Relaxed structures from a DFT study of interstitial C near the interface of nitrided SiO2 on the polar faces of 4H-SiC

They can include metastable forms and reference structures, such as a clean host or a free molecule. Learned potentials proposed many of the starting structures, and made any amorphous part.

A periodic cell (C84H3N13O62Si122), relaxed in r2SCAN:
284
Lattice="11.0972 0 0 -0.4268 11.089 0 -0.4669 -0.38 26.8402" pbc="T T T"
C 7.991 0.697 0.557
C 2.029 2.053 0.749
C 3.305 7.294 0.748
C 0.218 7.95 0.716
C 10.137 2.936 0.809
C 6.359 6.516 0.773
N 5.01 1.377 0.937
C 1.224 5.059 0.878
N 8.383 8.787 0.902
N 5.413 9.565 0.882
N 10.549 10.97 0.913
N 7.102 3.607 0.977
N 4.197 4.285 0.99
N 9.261 5.827 1.021
N 2.453 10.249 0.966
Si 9.735 1.134 1.32
Si 5.044 7.853 1.31
Si 10.053 9.29 1.313
Si 7.111 10.007 1.267
Si 1.58 0.322 1.383
Si 6.686 1.902 1.358
Si 3.763 2.588 1.377
Si 0.77 3.332 1.44
Si 8.784 4.137 1.436
Si 5.849 4.777 1.443
Si 2.952 5.515 1.448
Si 8.06 7.078 1.422
Si 2.002 8.553 1.362
Si 4.144 10.758 1.374
Si -0.149 6.25 1.484
C 9.687 1.136 3.224
C 6.714 1.859 3.249
C 5.005 7.776 3.219
C 10.13 9.243 3.225
C 7.134 10.031 3.196
C 1.58 0.379 3.268
C 3.718 2.593 3.272
C 0.749 3.337 3.305
C 8.836 4.09 3.305
C 5.862 4.831 3.309
C 2.887 5.564 3.312
C -0.113 6.289 3.332
C 7.988 7.061 3.294
C 1.997 8.501 3.252
C 4.147 10.735 3.261
Si 6.281 0.144 3.885
Si 3.291 0.872 3.901
Si 0.302 1.608 3.894
Si 8.41 2.356 3.895
Si 5.431 3.092 3.905
Si 2.457 3.83 3.924
Si 10.55 4.563 3.931
Si 7.562 5.331 3.928
Si 4.59 6.065 3.915
Si 1.596 6.788 3.921
Si 9.696 7.542 3.916
Si 6.707 8.302 3.873
Si 3.716 9.009 3.876
Si 0.725 9.742 3.889
Si 8.841 10.491 3.855
C 6.278 0.144 5.786
C 3.292 0.878 5.793
C 0.3 1.613 5.785
C 8.413 2.357 5.788
C 5.434 3.098 5.794
C 2.448 3.838 5.805
C 10.549 4.574 5.809
C 7.56 5.33 5.807
C 4.583 6.068 5.8
C 1.59 6.796 5.807
C 9.691 7.543 5.8
C 6.698 8.29 5.778
C 3.714 9.01 5.781
C 0.728 9.742 5.783
C 8.837 10.487 5.761
Si 1.582 0.377 6.401
Si 9.69 1.117 6.397
Si 6.708 1.866 6.418
Si 3.729 2.604 6.413
Si 0.735 3.34 6.412
Si 8.834 4.089 6.408
Si 5.854 4.829 6.423
Si 2.878 5.568 6.417
Si -0.127 6.309 6.413
Si 7.98 7.056 6.419
Si 4.997 7.79 6.419
Si 2.009 8.52 6.424
Si 10.117 9.266 6.413
Si 7.129 10.006 6.409
Si 4.144 10.736 6.415
C 1.582 0.376 8.28
C 9.687 1.115 8.277
C 6.705 1.872 8.309
C 3.731 2.61 8.291
C 0.733 3.345 8.292
C 8.825 4.097 8.28
C 5.847 4.829 8.31
C 2.877 5.571 8.294
C -0.136 6.317 8.287
C 7.978 7.054 8.311
C 4.991 7.788 8.309
C 2.005 8.522 8.32
C 10.116 9.272 8.305
C 7.125 10.006 8.303
C 4.14 10.737 8.311
Si -0.119 -0.092 8.933
Si 7.984 0.639 8.936
Si 4.997 1.377 8.94
Si 2.032 2.09 8.889
Si 10.09 2.849 8.87
Si 7.13 3.602 8.937
Si 4.142 4.334 8.941
Si 1.161 5.104 8.886
Si 9.263 5.813 8.927
Si 6.268 6.556 8.94
Si 0.289 8.033 8.943
Si 8.409 8.784 8.935
Si 5.418 9.505 8.946
Si 2.429 10.249 8.948
Si 3.287 7.29 8.95
C 10.079 2.85 10.721
C 1.16 5.119 10.745
C -0.113 -0.079 10.838
C 7.984 0.647 10.835
C 4.99 1.38 10.836
C 2.039 2.083 10.751
C 7.133 3.609 10.834
C 4.141 4.335 10.845
C 9.261 5.812 10.826
C 6.265 6.555 10.834
C 0.273 8.034 10.847
C 8.408 8.794 10.826
C 5.41 9.496 10.848
C 3.274 7.284 10.855
C 2.421 10.25 10.856
Si 0.726 3.349 11.153
Si 9.704 1.159 11.442
Si 6.697 1.886 11.448
Si 8.859 4.079 11.445
Si 7.98 7.062 11.422
Si 1.586 0.411 11.5
Si 3.7 2.612 11.463
Si 5.851 4.831 11.47
Si 2.844 5.55 11.472
Si -0.132 6.291 11.467
Si 4.979 7.762 11.491
Si 1.98 8.519 11.464
Si 10.113 9.298 11.462
Si 7.115 10.012 11.456
Si 4.137 10.742 11.461
C 0.722 3.347 12.877
C 9.719 1.19 13.345
C 6.68 1.898 13.32
C 7.981 7.073 13.28
C 1.961 8.518 13.339
C 7.106 10.023 13.345
C 3.68 2.625 13.375
C 8.888 4.072 13.379
C 5.878 4.84 13.38
C 2.822 5.516 13.402
C -0.143 6.274 13.406
C 4.957 7.734 13.417
C 10.104 9.334 13.367
C 4.133 10.731 13.352
C 1.586 0.434 13.497
Si 0.354 1.86 13.904
Si 8.399 2.374 13.947
Si 2.206 3.755 13.885
Si -0.381 4.408 13.907
Si 7.62 5.349 13.898
Si 9.659 7.608 13.922
Si 3.676 9.003 13.914
Si 8.8 10.569 13.947
Si 6.252 0.173 13.952
Si 3.329 0.902 14.016
Si 5.413 3.137 13.996
Si 1.561 6.765 13.986
Si 6.688 8.278 13.967
Si 4.538 5.971 14.063
Si 0.703 9.763 14.057
C 0.744 3.323 15.197
H 6.696 8.269 15.448
O 7.79 5.519 15.522
O 3.462 8.971 15.537
O 3.641 0.976 15.643
O 8.385 2.191 15.589
N 9.432 7.831 15.63
O 8.564 10.741 15.591
N 6.303 0.408 15.699
O 4.538 5.667 15.711
N 1.61 6.826 15.734
N 5.375 3.104 15.76
N 0.703 9.435 15.811
Si 7.924 0.746 16.211
Si 2.105 8.439 16.244
Si 5.063 1.466 16.307
H 0.739 3.295 16.287
Si 8.89 6.364 16.346
O 10.258 5.446 16.419
Si 10.437 8.775 16.682
Si 5.005 4.483 16.754
Si 0.521 6.226 16.907
O -0.024 7.594 17.629
O 6.13 5.133 17.75
O 8.251 6.744 17.748
O 7.918 0.82 17.795
O 2.562 8.339 17.768
O 4.935 1.514 17.929
O 3.912 3.9 17.855
O 9.766 9.635 17.874
O 1.077 5.481 18.221
Si 6.927 6.288 18.549
O 6.007 7.605 18.741
Si 3.991 2.556 18.78
O 0.277 0.588 18.886
O 2.539 1.867 18.963
Si 7.609 0.326 19.296
Si 2.456 8.72 19.315
O 6.016 10.276 19.333
Si 10.006 10.407 19.272
O 2.021 10.274 19.378
Si 1.739 0.634 19.592
Si 0.786 6.126 19.686
Si 5.529 8.771 19.758
O 8.563 10.785 19.817
O 7.582 5.743 19.917
O 1.454 7.592 19.978
O 3.931 8.664 19.95
O 7.382 1.669 20.163
O 10.361 5.912 20.219
O 4.562 2.784 20.267
O 1.888 5.097 20.448
O -0.381 9.727 20.608
Si 8.897 5.396 20.796
O 8.93 3.777 20.93
O 1.469 0.756 21.199
O 6.173 8.406 21.184
Si 7.865 2.633 21.383
C 2.265 5.224 21.657
Si 5.069 2.603 21.792
O 6.507 3.358 21.914
Si 0.218 10.598 21.876
O 5.432 1.055 22.166
O 8.637 6.099 22.218
O 7.598 10.365 22.165
O 8.587 1.769 22.548
Si 6.591 9.167 22.529
O 10.52 0.024 22.778
O 3.945 3.05 22.853
O 1.246 9.838 22.878
Si 8.958 0.267 23.023
Si 1.381 5.774 23.205
O 5.316 9.794 23.291
O 7.353 8.12 23.443
Si 5.275 0.227 23.549
Si 7.772 6.575 23.488
O 2.332 7.025 23.577
O 6.446 5.666 23.674
O 3.705 0.223 23.843
O -0.09 6.139 23.78
O 1.813 4.414 24.002
Si 3.222 3.639 24.172
Si 2.054 10.343 24.204
O 8.608 -0.051 24.589
O 4.651 7.295 24.724
O 6.139 0.859 24.791
O 8.649 6.531 24.823
O 4.306 4.625 24.857
Si 5.362 5.838 24.853
Si 3.071 7.573 24.877
O 2.692 9.119 25.027
Si 10.131 6.042 25.133
O 1.508 0.108 25.162
O -0.015 2.161 25.228
O 2.741 2.447 25.163
O 8.301 2.327 25.349
Si 7.605 0.84 25.522
O 9.971 4.456 25.482
Si 1.45 1.632 25.72
Si 9.755 2.893 25.83
O 6.2 5.878 26.23
O 2.577 6.725 26.172
O -0.278 7.14 26.152
H 0.808 4.683 26.627

A periodic cell (C84H3N13O62Si122), relaxed in r2SCAN:
284
Lattice="11.0972 0 0 -0.4268 11.089 0 -0.4669 -0.38 26.8402" pbc="T T T"
C 7.992 0.688 0.56
C 2.032 2.051 0.748
C 3.294 7.288 0.734
C 10.135 2.922 0.821
C 6.365 6.513 0.767
C 0.198 7.969 0.798
N 5.01 1.375 0.938
C 1.214 5.064 0.887
N 8.384 8.788 0.919
N 5.411 9.563 0.881
N 10.546 10.969 0.929
N 7.104 3.607 0.976
N 4.195 4.284 0.989
N 9.267 5.835 1.03
N 2.453 10.248 0.964
Si 9.73 1.128 1.333
Si 5.04 7.851 1.297
Si 7.108 10.005 1.275
Si 1.579 0.32 1.389
Si 6.687 1.899 1.357
Si 3.764 2.585 1.38
Si 0.767 3.329 1.444
Si 8.785 4.135 1.44
Si 5.849 4.776 1.441
Si 2.948 5.513 1.449
Si 8.059 7.082 1.435
Si 1.998 8.554 1.372
Si 10.044 9.3 1.363
Si 4.144 10.757 1.376
Si -0.149 6.255 1.526
C 9.683 1.134 3.233
C 6.714 1.859 3.249
C 5.001 7.773 3.211
C 7.13 10.031 3.203
C 1.58 0.378 3.272
C 3.717 2.593 3.273
C 0.748 3.335 3.308
C 8.835 4.091 3.307
C 5.861 4.83 3.307
C 2.885 5.564 3.312
C 7.987 7.061 3.302
C 1.997 8.5 3.259
C 10.121 9.25 3.257
C 4.146 10.735 3.261
C -0.117 6.285 3.361
Si 6.278 0.144 3.888
Si 3.291 0.871 3.904
Si 0.3 1.606 3.9
Si 8.408 2.356 3.899
Si 5.43 3.092 3.906
Si 2.456 3.829 3.926
Si 10.549 4.558 3.943
Si 7.56 5.33 3.931
Si 4.588 6.064 3.914
Si 1.597 6.788 3.931
Si 9.692 7.543 3.934
Si 6.703 8.301 3.876
Si 3.716 9.008 3.878
Si 0.724 9.743 3.9
Si 8.834 10.494 3.874
C 6.276 0.145 5.787
C 3.291 0.877 5.794
C 0.299 1.611 5.787
C 8.411 2.357 5.79
C 5.433 3.098 5.792
C 2.447 3.837 5.805
C 10.547 4.57 5.816
C 7.559 5.329 5.809
C 4.582 6.067 5.798
C 1.59 6.795 5.813
C 9.688 7.543 5.811
C 6.696 8.289 5.779
C 3.714 9.009 5.781
C 0.728 9.742 5.789
C 8.832 10.488 5.772
Si 1.581 0.377 6.404
Si 9.688 1.118 6.402
Si 6.707 1.866 6.42
Si 3.728 2.604 6.413
Si 0.735 3.338 6.416
Si 8.832 4.088 6.413
Si 5.853 4.828 6.423
Si 2.878 5.567 6.419
Si -0.128 6.308 6.418
Si 7.978 7.055 6.424
Si 4.996 7.789 6.42
Si 2.01 8.519 6.428
Si 10.116 9.266 6.42
Si 7.126 10.006 6.414
Si 4.143 10.735 6.416
C 1.582 0.376 8.28
C 9.687 1.116 8.279
C 6.705 1.871 8.308
C 3.731 2.609 8.288
C 0.733 3.344 8.292
C 8.824 4.096 8.282
C 5.847 4.828 8.308
C 2.877 5.569 8.292
C -0.136 6.316 8.288
C 7.977 7.054 8.312
C 4.991 7.786 8.307
C 2.005 8.522 8.32
C 10.116 9.273 8.307
C 7.123 10.005 8.304
C 4.14 10.737 8.309
Si -0.119 -0.092 8.935
Si 7.984 0.639 8.938
Si 4.997 1.376 8.938
Si 2.033 2.089 8.889
Si 10.089 2.849 8.872
Si 7.129 3.601 8.938
Si 4.143 4.332 8.94
Si 1.161 5.103 8.886
Si 9.262 5.813 8.929
Si 6.268 6.554 8.94
Si 3.287 7.288 8.949
Si 0.288 8.033 8.944
Si 8.408 8.783 8.937
Si 5.418 9.504 8.946
Si 2.429 10.249 8.947
C 2.04 2.083 10.748
C 10.079 2.85 10.72
C 1.16 5.118 10.742
C -0.113 -0.079 10.837
C 7.985 0.646 10.834
C 4.991 1.38 10.831
C 7.134 3.609 10.832
C 4.142 4.334 10.84
C 9.261 5.812 10.824
C 6.266 6.554 10.831
C 3.276 7.283 10.849
C 0.273 8.033 10.843
C 8.408 8.793 10.825
C 5.41 9.495 10.845
C 2.422 10.251 10.851
Si 0.726 3.349 11.151
Si 9.705 1.159 11.442
Si 6.697 1.886 11.446
Si 8.86 4.079 11.445
Si 7.98 7.061 11.422
Si 1.586 0.41 11.498
Si 3.701 2.612 11.46
Si 5.852 4.83 11.469
Si 2.845 5.548 11.466
Si -0.132 6.29 11.465
Si 4.98 7.76 11.486
Si 1.981 8.519 11.455
Si 10.113 9.297 11.462
Si 7.116 10.012 11.454
Si 4.138 10.743 11.455
C 0.722 3.347 12.874
C 9.72 1.189 13.342
C 6.681 1.898 13.315
C 7.982 7.072 13.278
C 1.965 8.52 13.324
C 7.107 10.022 13.341
C 4.136 10.733 13.341
C 3.681 2.624 13.369
C 8.89 4.073 13.374
C 5.88 4.839 13.376
C 2.824 5.514 13.387
C -0.141 6.274 13.399
C 4.959 7.732 13.408
C 10.104 9.332 13.364
C 1.587 0.433 13.489
Si 6.253 0.173 13.947
Si 0.356 1.859 13.901
Si 8.4 2.375 13.94
Si 2.208 3.755 13.879
Si -0.378 4.408 13.906
Si 7.622 5.349 13.898
Si 9.66 7.605 13.922
Si 3.68 9.005 13.898
Si 8.801 10.568 13.945
Si 3.33 0.901 14.007
Si 5.413 3.137 13.992
Si 1.567 6.767 13.967
Si 6.688 8.277 13.964
Si 0.706 9.76 14.048
Si 4.536 5.97 14.055
C 0.748 3.322 15.193
H 6.692 8.267 15.445
O 7.795 5.516 15.52
O 3.471 8.979 15.517
O 3.639 0.973 15.632
O 8.384 2.196 15.581
N 9.431 7.827 15.628
O 8.563 10.745 15.586
N 6.303 0.41 15.692
O 4.525 5.662 15.698
N 1.627 6.826 15.706
N 5.371 3.103 15.754
N 0.713 9.43 15.796
Si 7.924 0.753 16.202
Si 2.119 8.436 16.226
Si 5.059 1.464 16.299
H 0.745 3.295 16.283
O 10.267 5.444 16.407
Si 8.894 6.358 16.354
Si 4.994 4.482 16.747
Si 10.456 8.761 16.67
Si 0.549 6.206 16.878
O 0.005 7.578 17.6
O 6.112 5.145 17.735
O 8.236 6.734 17.749
O 2.601 8.345 17.738
O 7.923 0.839 17.784
O 3.907 3.894 17.848
O 4.922 1.504 17.916
O 9.793 9.626 17.858
O 1.147 5.46 18.169
Si 6.892 6.309 18.538
O 5.975 7.636 18.692
Si 3.984 2.55 18.77
O 0.246 0.607 18.895
O 2.524 1.879 18.955
Si 7.603 0.325 19.275
Si 2.442 8.727 19.281
O 1.993 10.283 19.318
O 5.987 10.302 19.295
Si 9.999 10.4 19.257
Si 1.724 0.64 19.571
Si 0.749 6.119 19.621
Si 5.504 8.797 19.718
O 8.539 10.74 19.784
O 7.488 5.783 19.941
O 10.22 5.985 19.943
O 1.431 7.611 19.913
O 3.911 8.7 19.943
O 7.398 1.659 20.158
O 4.587 2.747 20.248
O -0.392 9.726 20.596
Si 8.881 5.432 20.705
O 8.922 3.805 20.847
C 1.738 5.222 20.929
O 6.174 8.436 21.134
O 1.48 0.743 21.186
Si 7.895 2.652 21.348
Si 5.101 2.587 21.766
O 6.53 3.35 21.898
O 0.851 5.509 21.878
Si 0.212 10.595 21.854
O 7.585 10.409 22.141
O 5.437 1.045 22.175
O 8.702 6.073 22.189
O 8.627 1.802 22.524
Si 6.609 9.178 22.481
O 10.523 0.027 22.766
O 3.983 3.089 22.817
O 1.232 9.824 22.858
Si 8.962 0.29 23.002
O 5.338 9.769 23.284
Si 1.32 5.714 23.425
Si 7.802 6.569 23.429
O 7.406 8.119 23.353
Si 5.285 0.197 23.544
O 2.414 6.877 23.532
O 6.458 5.68 23.638
O 3.715 0.179 23.842
O 1.896 4.331 23.946
O -0.048 6.165 24.058
Si 3.303 3.584 24.184
Si 2.041 10.319 24.181
O 8.611 -0.053 24.566
O 4.665 7.276 24.742
O 6.136 0.831 24.796
Si 5.405 5.829 24.847
O 8.605 6.539 24.815
O 4.359 4.598 24.869
Si 3.079 7.523 24.85
O 2.642 9.052 24.967
O 1.512 0.099 25.15
O 0.009 2.189 25.236
O 2.792 2.404 25.171
Si 10.032 6.041 25.284
O 8.302 2.3 25.353
Si 7.606 0.813 25.518
O 9.893 4.44 25.534
Si 1.467 1.62 25.719
Si 9.748 2.866 25.847
O 6.234 5.875 26.229
O 2.553 6.702 26.154
O -0.382 7.171 26.256
H 0.785 4.693 26.636

A periodic cell (C84H3N13O62Si122, charge +1, net moment 1 μB), relaxed in r2SCAN:
284
Lattice="11.0972 0 0 -0.4268 11.089 0 -0.4669 -0.38 26.8402" pbc="T T T"
C 7.987 0.681 0.543
C 2.027 2.036 0.725
C 3.292 7.272 0.701
C 0.212 7.933 0.702
C 10.132 2.92 0.796
C 6.35 6.502 0.763
N 5.007 1.359 0.922
C 1.216 5.04 0.863
N 8.379 8.768 0.89
N 5.407 9.547 0.865
N 2.451 10.231 0.941
N 10.546 10.952 0.899
N 7.098 3.591 0.965
N 4.194 4.265 0.973
N 9.256 5.811 1.004
Si 9.73 1.116 1.309
Si 6.683 1.885 1.348
Si 5.033 7.837 1.289
Si 1.997 8.534 1.337
Si 10.047 9.273 1.302
Si 7.106 9.989 1.254
Si 1.577 0.303 1.367
Si 3.76 2.569 1.366
Si 0.765 3.313 1.428
Si 8.779 4.119 1.428
Si 5.845 4.759 1.433
Si 2.946 5.495 1.427
Si 8.055 7.062 1.413
Si 4.141 10.74 1.361
Si -0.154 6.232 1.475
C 9.685 1.117 3.212
C 6.712 1.84 3.239
C 4.996 7.756 3.201
C 1.995 8.48 3.232
C 10.127 9.223 3.213
C 7.13 10.012 3.184
C 4.144 10.716 3.248
C 1.579 0.36 3.253
C 3.715 2.574 3.26
C 0.747 3.317 3.293
C 8.833 4.072 3.295
C 5.858 4.812 3.299
C 2.884 5.547 3.293
C -0.117 6.27 3.322
C 7.985 7.041 3.284
Si 8.838 10.471 3.845
Si 6.278 0.124 3.876
Si 3.289 0.852 3.891
Si 0.3 1.587 3.884
Si 8.408 2.337 3.886
Si 5.428 3.073 3.896
Si 2.455 3.812 3.912
Si 10.548 4.543 3.922
Si 7.559 5.312 3.92
Si 4.585 6.046 3.903
Si 1.594 6.77 3.909
Si 9.693 7.523 3.908
Si 6.702 8.282 3.861
Si 3.712 8.99 3.864
Si 0.723 9.722 3.876
C 6.277 0.122 5.778
C 3.291 0.857 5.785
C 0.301 1.591 5.776
C 8.413 2.335 5.78
C 5.434 3.077 5.785
C 2.449 3.818 5.795
C 10.55 4.552 5.801
C 7.559 5.308 5.8
C 4.582 6.047 5.79
C 1.589 6.775 5.797
C 9.69 7.521 5.793
C 6.696 8.267 5.769
C 3.712 8.988 5.771
C 0.728 9.72 5.772
C 8.837 10.464 5.752
Si 1.583 0.354 6.395
Si 9.691 1.094 6.39
Si 6.708 1.843 6.412
Si 3.729 2.583 6.407
Si 0.737 3.318 6.405
Si 8.835 4.067 6.403
Si 5.854 4.807 6.417
Si 2.878 5.546 6.411
Si -0.126 6.287 6.408
Si 7.98 7.034 6.414
Si 4.996 7.768 6.413
Si 2.01 8.497 6.418
Si 10.118 9.243 6.408
Si 7.13 9.983 6.402
Si 4.143 10.713 6.408
C 1.584 0.352 8.276
C 9.689 1.091 8.271
C 6.706 1.849 8.303
C 3.732 2.589 8.286
C 0.736 3.323 8.286
C 8.827 4.075 8.276
C 5.848 4.808 8.306
C 2.878 5.549 8.29
C -0.134 6.295 8.284
C 7.98 7.032 8.307
C 4.992 7.765 8.306
C 2.006 8.499 8.317
C 10.118 9.248 8.302
C 7.126 9.982 8.298
C 4.14 10.714 8.306
Si -0.116 -0.119 8.932
Si 7.987 0.615 8.932
Si 4.998 1.352 8.936
Si 2.035 2.065 8.886
Si 10.093 2.824 8.865
Si 7.132 3.578 8.933
Si 4.145 4.312 8.942
Si 1.164 5.081 8.886
Si 9.267 5.791 8.928
Si 6.272 6.533 8.94
Si 0.292 8.009 8.946
Si 8.412 8.759 8.936
Si 5.421 9.481 8.944
Si 2.431 10.223 8.95
Si 3.289 7.266 8.951
C 2.043 2.057 10.748
C 10.083 2.825 10.716
C 1.162 5.095 10.747
C -0.111 -0.107 10.839
C 7.987 0.622 10.831
C 4.992 1.355 10.832
C 7.136 3.586 10.829
C 4.144 4.315 10.849
C 9.267 5.79 10.829
C 6.271 6.533 10.835
C 8.412 8.769 10.831
C 5.412 9.474 10.845
C 3.278 7.26 10.858
C 0.277 8.008 10.855
C 2.423 10.221 10.861
Si 0.729 3.324 11.152
Si 9.706 1.134 11.44
Si 6.698 1.863 11.444
Si 8.862 4.055 11.44
Si 7.985 7.038 11.433
Si 1.587 0.385 11.504
Si 3.702 2.589 11.463
Si 5.859 4.811 11.474
Si 2.844 5.529 11.481
Si -0.126 6.266 11.48
Si 4.983 7.741 11.492
Si 1.982 8.49 11.48
Si 10.115 9.271 11.474
Si 7.117 9.99 11.457
Si 4.139 10.718 11.464
C 0.731 3.317 12.877
C 9.724 1.162 13.34
C 6.683 1.875 13.315
C 7.992 7.048 13.297
C 7.109 9.999 13.346
C 3.686 2.6 13.373
C 8.897 4.044 13.364
C 5.894 4.82 13.386
C 2.824 5.492 13.414
C -0.133 6.244 13.43
C 4.965 7.713 13.416
C 1.966 8.484 13.364
C 10.108 9.303 13.385
C 4.136 10.705 13.356
C 1.59 0.406 13.501
Si 0.356 1.83 13.905
Si 8.404 2.351 13.934
Si 2.211 3.727 13.89
Si -0.375 4.375 13.904
Si 7.644 5.321 13.915
Si 9.67 7.574 13.949
Si 3.683 8.978 13.927
Si 6.255 0.151 13.954
Si 3.332 0.879 14.016
Si 5.418 3.117 13.992
Si 1.567 6.73 14.037
Si 6.694 8.254 13.974
Si 8.802 10.545 13.951
Si 4.546 5.953 14.054
Si 0.709 9.735 14.073
C 0.74 3.293 15.198
O 7.884 5.456 15.537
H 6.706 8.245 15.455
O 3.641 0.958 15.643
O 8.39 2.182 15.575
O 3.482 8.941 15.553
O 8.561 10.726 15.591
N 6.304 0.399 15.7
O 4.539 5.668 15.698
N 9.483 7.767 15.666
N 5.374 3.095 15.755
N 1.629 6.793 15.808
N 0.721 9.407 15.829
Si 7.927 0.743 16.202
Si 5.062 1.456 16.303
H 0.729 3.264 16.288
Si 2.127 8.426 16.274
Si 8.95 6.304 16.403
O 10.327 5.411 16.59
Si 5.001 4.483 16.733
Si 10.46 8.748 16.705
Si 0.585 6.213 17.046
O 6.113 5.157 17.722
O 0.006 7.608 17.711
O 7.929 0.853 17.783
O 3.905 3.919 17.837
O 8.252 6.714 17.773
O 2.569 8.375 17.809
O 4.921 1.515 17.923
O 9.756 9.636 17.859
O 1.141 5.581 18.453
Si 6.879 6.325 18.522
O 5.984 7.668 18.674
O 0.283 0.611 18.828
Si 3.993 2.577 18.759
O 2.521 1.944 18.955
Si 10.006 10.441 19.233
Si 7.623 0.371 19.284
Si 2.487 8.824 19.338
O 6.027 10.327 19.328
O 2.072 10.377 19.376
Si 1.725 0.705 19.567
Si 5.551 8.818 19.731
O 9.004 -0.258 19.806
Si 0.644 6.374 19.797
O 7.426 5.796 19.945
O 3.957 8.729 19.976
O 7.403 1.719 20.146
O 10.159 6.156 20.134
O 1.457 7.758 20.074
O 4.597 2.812 20.234
O -0.374 9.764 20.564
Si 8.78 5.492 20.766
O 8.919 3.873 20.888
O 1.862 4.252 20.995
O 6.228 8.421 21.137
O 1.42 0.825 21.169
C 1.353 5.298 21.265
Si 7.9 2.686 21.356
Si 5.104 2.621 21.753
Si 0.205 10.64 21.832
O 6.533 3.379 21.908
O 5.417 1.079 22.158
O 8.59 6.146 22.219
O 7.575 10.415 22.152
O 8.639 1.817 22.509
Si 6.589 9.193 22.495
O 10.514 0.02 22.761
O 3.968 3.144 22.776
O 1.253 9.87 22.804
Si 8.959 0.303 23.001
Si 1.312 5.744 23.197
O 5.283 9.794 23.225
O 7.321 8.155 23.45
Si 5.268 0.225 23.526
Si 7.729 6.609 23.49
O 2.355 6.929 23.455
O 6.415 5.678 23.66
O 3.703 0.221 23.849
O 1.85 4.37 23.795
O -0.126 6.118 23.761
Si 3.242 3.614 24.133
Si 2.033 10.345 24.154
O 8.617 -0.026 24.565
O 4.615 7.284 24.673
O 6.137 0.84 24.769
O 4.272 4.627 24.849
Si 5.338 5.838 24.844
O 8.62 6.543 24.816
Si 3.033 7.532 24.807
O 2.61 9.061 24.928
O 1.493 0.102 25.124
O 2.713 2.451 25.115
Si 10.086 6.033 25.139
O -0.024 2.165 25.208
O 8.281 2.33 25.339
Si 7.6 0.833 25.51
O 9.954 4.446 25.453
Si 1.434 1.618 25.698
Si 9.739 2.881 25.82
O 2.547 6.698 26.114
O -0.291 7.122 26.131
O 6.176 5.885 26.213
H 0.791 4.664 26.612
